Calculated properties

* hydroxylated monoclinic HfO2(001), with 7.6 bridging OH per nm², surface Hf atom (bonded to 6 O, and to Cl of the adsorbate; 1.1 Å below the adsorbate-free surface's top heavy atom; one of 2 alike) beside reacted AlCl3 (split into AlCl2 (on Hf and O) and Cl (on Hf)), coverage 0.95 per nm²: r2SCAN+rVV10 (remark: other products may be lower) shortest Hf–O bond length 1.91 Å, largest bond length d(Hf–O) 2.39 Å, bond length between surface Hf and adsorbate Cl 2.68 Å